Calculated properties

LDA predicts that Sn$_{3}$Hf$_{2}$Te$_{10}$ [P$\bar{3}$m1] (remark: doubtful: it includes the strain energy of another functional's geometry) has an enthalpy of formation of -0.35 eV/atom. PBEsol predicts that Rh$_{2}$NpGe$_{2}$ [I4/mmm] has a volume per atom of 17.1 A^3/atom. PBEsol predicts that Ba2LaTaO6 [R-3] has a directionally averaged hole effective mass (harmonic mean) of 1.615 mₑ. rev-vdW-DF2 predicts that MnWSe$_{4}$ [C2/m] has a mean density of states in a window of roughly ±0.2 eV centred on E$_{F}$ of 0.620 states/eV per atom, a spin polarization ratio near the Fermi energy of 1.57 % and a max. atomic spin moment m$_{s}$ of 2.415 μ_B. HSE06 gives LiCN [Pnma] (+3.6% shear deformation between [001] and [010]) a mean distance to the closest neighbouring atom of 1.463 Å, a min. Li–1NN distance of 2.052 Å and a largest Li–ligand distance in the first coordination shell of 2.156 Å. LDA gives the rubidium mercury scandium telluride RbHg₂ScTe₄ [I222] a directionally averaged hole effective mass (harmonic mean) of 1.034 mₑ. vdW-DF3-opt2 gives BiMoN3 [Ama2] (+2% uniaxial strain along [100]) a directionally averaged hole effective mass (harmonic mean) of 0.487 mₑ. r2SCAN gives CdZnSr$_{4}$Ge$_{4}$O$_{2}$S$_{12}$ [P$\bar{4}$] an isotropic shear modulus μ (Hill approximation) of 21.98 GPa, an E$_{VRH}$ of 57.06 GPa, an elastic tensor component C$_{11}$ of 81.44 GPa, an elastic tensor component C$_{12}$ of 36.28 GPa and an elastic tensor component C$_{13}$ of 26.18 GPa. LDA+SOC predicts that Pd$_{4}$Sr$_{2}$As$_{3}$ [I$\bar{4}$m2] (at 6 GPa) has a mean density of states in a window of roughly ±0.2 eV centred on E$_{F}$ of 0.485 states/eV per atom. HSE06 gives SnPb2TeO4Br2 [Amm2] (+1.2% biaxial strain in the (100) plane) an effective mass of electrons of 0.33 mₑ. r2SCAN predicts that CoB [I4$_{1}$/amd] ((001) biaxial strain, ε = +1%) has a computed VBM–CBM gap of 0.00 eV. In the lab, unstrained CoB (Pnma) shows a band gap of 0 eV (a metal, no gap). r2SCAN gives SnCu$_{2}$Te$_{3}$ [Imm2] (at 2 GPa) a computed VBM–CBM gap of 0.00 eV. MACE-MPA-0 (machine-learned potential) predicts that W$_{2}$Ni$_{2}$Si$_{3}$Ge [P4mm] (remark: doubtful: the cell is unstable against strain in DFT) has an isotropic shear modulus μ (Hill approximation) of 29.62 GPa, an E$_{VRH}$ of 84.72 GPa, an elastic tensor component C$_{11}$ of 224.3 GPa, an elastic tensor component C$_{12}$ of 183.1 GPa, an elastic tensor component C$_{13}$ of 176.8 GPa and an elastic tensor component C$_{33}$ of 317.3 GPa. PBEsol predicts that In$_{3}$P$_{2}$Sb [I4/mmm] (at 2 GPa) has a mean density of states in a window of roughly ±0.2 eV centred on E$_{F}$ of 0.489 states/eV per atom. LAK gives NaScTe2 [R-3m] a median energy of optical transitions of 4.040 eV. DSH gives Ag$_{3}$LiNa$_{2}$C$_{6}$ [R32] a computed VBM–CBM gap of 4.54 eV.